First-principles data

crystal  space group  theory  net spin moment [μB/atom]
Na(HF)2F·H2O  C2/m  r²SCAN+rVV10  0.0
CsRuCl6  R-3m  r²SCAN+rVV10  0.0
MgCd2O(OH)4  P-3m1  r²SCAN+D3  0.0
MgAlGe  P4/nmm  PBE  0.0
Heusler LuPd2Pb  Fm-3m  r2SCAN  0.0
La2Pt  Pnma  r2SCAN  0.0
ScSi2O5(OH)  P-1  r²SCAN+rVV10  0.0
PdF2-type zinc(II) fluoride  -  r2SCAN  0.0